WNb2 (P-3m1) by RPBE → density of states N(E) averaged over approximately E_F ± 0.2 eV 0.948 states/eV per atom, average electron speed at the Fermi level 4.796 10⁵ m/s
TiSi2TaC4 (P3m1, trigonal), -0.8% biaxial strain in the (11-20) plane by PET-OMAD-S (machine-learned potential) → atomic volume 11.8 A^3/atom